When Sc<sub>2</sub>GeS<sub>4</sub> in R-3m, #166 is calculated with r2SCAN+D3(BJ), the enthalpy of formation is -0.97 eV per atom.

We ran PBEsol on HfVO<sub>4</sub> in I4<sub>1</sub>md, #109 and found that its enthalpy of formation is -2.90 eV per atom.

We ran LDA on ordered Mg<sub>0.6</sub>Zn<sub>0.4</sub>Te in I-4m2, #119 (remark: doubtful: it includes the strain energy of another functional's geometry) and found that its enthalpy of formation is -0.63 eV per atom.

We ran rVV10 on orthorhombic CuGeO3 in Pmma (remark: not the ground state) and found that its enthalpy of formation is -1.28 eV per atom.

When Ni<sub>4</sub>BC in P4/mmm, #123 is calculated with r2SCAN, the enthalpy of formation is 0.00 eV per atom.

We ran MS2 on YRh<sub>2</sub>B<sub>2</sub>C in I4/mmm, #139 and found that its enthalpy of formation is -0.57 eV per atom.

We ran HSE06 on Cu<sub>5</sub>Au in C2/m, #12 and found that its enthalpy of formation is -0.03 eV per atom.

We ran PBEsol on TiRh<sub>2</sub>Sn in I4/mmm, #139 and found that its enthalpy of formation is -0.77 eV per atom.

We ran SCAN+rVV10 on TiTeS in Cm, #8 and found that its enthalpy of formation is -1.05 eV per atom.

When Na<sub>2</sub>ZnSnSeS<sub>3</sub> in Cm, #8 is calculated with PET-OMat-S (machine-learned potential), the enthalpy of formation is -0.78 eV per atom.

We ran HSE06 on Ca6Mg2N in Fm-3m (remark: doubtful: it includes the strain energy of another functional's geometry) and found that its enthalpy of formation is -0.30 eV per atom.

We ran PBEsol on SrCaCu<sub>2</sub>As<sub>2</sub> in P-3m1, #164 and found that its enthalpy of formation is -0.82 eV per atom.